1. amorphous Ga-Zn oxide (Ga:Zn = 1:1), O atom (bonded to 2 Ga and 1 Zn; 2.36 Å from the defect) at an O vacancy holding two H (charge +2; as one H on metal and a hydroxyl; the missing O was bonded to 2 Ga and 1 Zn; nearest metals Ga at 1.7 Å, Ga at 1.9 Å, Zn at 2.3 Å, Zn at 2.7 Å and Ga at 3.4 Å): HSE06 on r²SCAN geometries (remark: such values missed their lab check; a learned potential made the glass) ¹⁷O NMR quadrupolar coupling parameter C_Q 4.74 MHz
2. a-InGaZnO (In:Ga:Zn = 2:1:2), O atom (bonded to 2 In and 1 Zn; 3.13 Å from the defect) at an O vacancy (charge 0; the missing O was bonded to 3 In and 1 Zn; nearest metals In at 1.7 Å, Zn at 1.8 Å, In at 2.1 Å, In at 2.6 Å and Zn at 3.5 Å): r²SCAN (remark: such values missed their lab check; a learned potential made the glass) ¹⁷O NMR quadrupolar coupling parameter C_Q 3.14 MHz, ηQ 0.76
3. low-density non-crystalline InGaZnO4 (mass density 4.75 g/cm³), O atom (bonded to 3 In; 3.02 Å from the defect) at an O vacancy holding two H (charge 0; as two H on metals; the missing O was bonded to 2 In, 1 Ga and 1 Zn; nearest metals In at 2.0 Å, Ga at 2.3 Å, Zn at 2.6 Å, In at 2.6 Å and Zn at 3.5 Å): LAK on r²SCAN geometries (remark: such values missed their lab check; a learned potential made the glass; includes a lasting rearrangement of the glass) ¹⁷O NMR quadrupolar coupling parameter C_Q 4.86 MHz
4. amorphous Ga-Zn oxide (Ga:Zn = 1:2), O atom (bonded to 1 Ga and 3 Zn; 3.66 Å from the defect) at an O vacancy with one H 3.9 Å away (charge -1; as H on metal; the missing O was bonded to 4 Zn; the metals nearest to the vacant site are Zn at 1.6 Å, Zn at 1.8 Å, Zn at 1.9 Å, Zn at 2.1 Å and Zn at 2.9 Å): r²SCAN (remark: such values missed their lab check; a learned potential made the glass; it may ionize in a larger cell; metals trap two of the electrons, and in HSE06 such forms are almost never as stable as charge +1) ¹⁷O NMR quadrupolar coupling parameter C_Q -3.84 MHz, ηQ 0.24